Simulation summary

| formula | symmetry | case | functional | remark | result |
|---|---|---|---|---|---|
| cinnabar-type CdTe | - | cadmium-site niobium (Nb_Cd), 1 out of 12 | DFT (PBEsol) | doubtful: the moment doesn't fit the electron count, so bands are partly filled on this k-mesh | net spin moment of the cell 1.556 μB; largest spin moment on one atom 1.107 μB |
| AlB2N3 | P63mc | aluminum-site zinc (Zn_Al), x_Zn = 12.5% | r2SCAN meta-GGA | doubtful | net spin moment of the cell 0.360 μB; largest spin moment on one atom 0.071 μB |
| Tl3In2I5 | C2/m | indium-site cadmium (Cd_In), 1 out of 6 | DFT (PBEsol) | - | net spin moment of the cell 1 μB; largest spin moment on one atom 0.388 μB |
| YInO3 | P63cm | Mo substituting for In, 1 in 6 | LDA+U | - | net spin moment of the cell 1.001 μB; largest spin moment on one atom 0.813 μB |
| AgCrTiS4 | P2/m | Mg substituting for Ag (site 1 of 2), 1 in 4 | mBEEF | doubtful: the moment doesn't fit the electron count, so bands are partly filled on this k-mesh | net spin moment of the cell 11.84 μB; largest spin moment on one atom 2.886 μB |
| ZnCN2 | C2 | carbon-site gallium (Ga_C), 1 out of 8 | mBEEF | - | net spin moment of the cell 1 μB; largest spin moment on one atom 0.587 μB |
| CoCuF6 | R-3 | cobalt-site iron (Fe_Co), 1 out of 4 | r2SCAN+rVV10 | doubtful | net spin moment of the cell 9 μB; largest spin moment on one atom 3.957 μB |
| rhombohedral KNbO3 | R3m | niobium-site nickel (Ni_Nb), x_Ni = 25% | WC | doubtful: the moment doesn't fit the electron count, so bands are partly filled on this k-mesh | net spin moment of the cell 0.625 μB; largest spin moment on one atom 0.057 μB |
| RbHg2F5 | Immm | mercury-site copper (Cu_Hg), 1 out of 10 | mTASK | - | net spin moment of the cell 1 μB; largest spin moment on one atom 0.782 μB |
| FeGa3 | P42/mnm | iron-site bismuth (Bi_Fe), 1 out of 8 | DFT (PBEsol) | doubtful: the moment doesn't fit the electron count, so bands are partly filled on this k-mesh | net spin moment of the cell 0.630 μB; largest spin moment on one atom 0.197 μB |
| Ba2SrB2O6 | R-3m | Y substituting for Sr, 1 in 4 | HSE06 hybrid DFT | doubtful | net spin moment of the cell 0.000 μB; largest spin moment on one atom 0.000 μB |
| ThTa2O7 | C2/m | oxygen-site nitrogen (N_O) (site 1 of 7), 1 out of 28 | r2SCAN meta-GGA | - | net spin moment of the cell 1 μB; largest spin moment on one atom 0.659 μB |
| SrMg2H6 | P4/mmm | neutral hydrogen vacancy defect (Vac_H) (site 3 of 3), supercell size: 72 atoms | DFT-LDA | - | net spin moment of the cell 1 μB; largest spin moment on one atom 0.036 μB |
| HfSn3Se8 | P-1 | selenium-site phosphorus (P_Se) (site 1 of 4), 1 out of 16 | rVV10 | doubtful: the moment doesn't fit the electron count, so bands are partly filled on this k-mesh | net spin moment of the cell 0.663 μB; largest spin moment on one atom 0.222 μB |
| Ga7P6Sb | R3m | neutral gallium on the phosphorus site (Ga_P) (site 2 of 6), supercell size: 42 atoms | r2SCAN meta-GGA | doubtful: the moment doesn't fit the electron count, so bands are partly filled on this k-mesh | net spin moment of the cell 0.750 μB; largest spin moment on one atom 0.072 μB |
| ordered Sc0.625In0.375N | P2/m | scandium-site titanium (Ti_Sc) (site 3 of 4), 1 out of 10 | DFT (PBEsol) | doubtful | net spin moment of the cell 0.179 μB; largest spin moment on one atom 0.094 μB |
| β-KP2BiSe6 | - | neutral selenium on the bismuth site (Se_Bi), supercell size: 40 atoms | r2SCAN+rVV10 | - | net spin moment of the cell 1 μB; largest spin moment on one atom 0.240 μB |
| Ba7Sb4O | C2/m | neutral barium vacancy defect (Vac_Ba) (site 4 of 4), supercell size: 36 atoms | r2SCAN+rVV10 | - | net spin moment of the cell 2 μB; largest spin moment on one atom 0.292 μB |
| BiN9 | P-1 | neutral nitrogen vacancy defect (Vac_N) (site 9 of 9), supercell size: 40 atoms | DFT-LDA | - | net spin moment of the cell 1 μB; largest spin moment on one atom 0.528 μB |
| Ca3Bi2Sb | P63/mcm | Ti substituting for Ca, 16.7% Ti | SOGGA | doubtful | net spin moment of the cell 0.409 μB; largest spin moment on one atom 0.271 μB |
| ordered MoS0.5Te1.5 | P3m1 | neutral oxygen interstitial (O_i), supercell size: 36 atoms | CAM-B3LYP | doubtful | net spin moment of the cell 0.500 μB; largest spin moment on one atom 0.082 μB |
| kusachiite (Bi2CuO4) | - | bismuth-site platinum (Pt_Bi), 1 out of 8 | HSE06 hybrid DFT | not the ground state | net spin moment of the cell 3 μB; largest spin moment on one atom 0.661 μB |
| ordered InSe0.875S0.125 | P3m1 | neutral indium vacancy defect (Vac_In) (site 2 of 8), supercell size: 48 atoms | r2SCAN+D3(BJ) | doubtful | net spin moment of the cell 0.333 μB; largest spin moment on one atom 0.024 μB |
| tetragonal PbO | - | lead-site iridium (Ir_Pb), 1 out of 16 | rVV10 | - | net spin moment of the cell 1.014 μB |
| Ca2SnO4 | Pbam | calcium-site vanadium, 1 out of 8 | TM | - | net spin moment of the cell 2.937 μB; largest spin moment on one atom 2.492 μB |
| LuGaB2O5N | P1 | near configuration | r2SCAN+D3(BJ)-ATM | - | net spin moment of the cell 2 μB; largest spin moment on one atom 0.572 μB |
| NaLi2LaBi2 | C2/m | neutral Bi vacancy, 24-atom cell | BLYP | doubtful: the moment doesn't fit the electron count, so bands are partly filled on this k-mesh | net spin moment of the cell 0.668 μB; largest spin moment on one atom 0.068 μB |
| PdAu2Cu4Sn5 | P3m1 | copper-site manganese (Mn_Cu) (site 1 of 4), 1 out of 12 | HSE06 hybrid DFT | doubtful | net spin moment of the cell 4.054 μB |
| LiSrBO3 | P21/c | boron-site germanium (Ge_B), 1 out of 4 | DFT (PBEsol) | - | net spin moment of the cell 1 μB; largest spin moment on one atom 0.135 μB |
| GaAl3PAs3 | P3m1 | neutral aluminum vacancy defect (Vac_Al) (next to 4 As), supercell size: 32 atoms | PBEsol+D3 | - | net spin moment of the cell 1.096 μB; largest spin moment on one atom 0.159 μB |
| scheelite ZrGeO4 | - | germanium-site manganese (Mn_Ge), x_Mn = 25% | AM05+U | - | net spin moment of the cell 3 μB; largest spin moment on one atom 3.002 μB |
| AlBN2 | P3m1 | Ge substituting for B, 1 in 9 | r2SCAN meta-GGA | - | net spin moment of the cell 0.999 μB; largest spin moment on one atom 0.195 μB |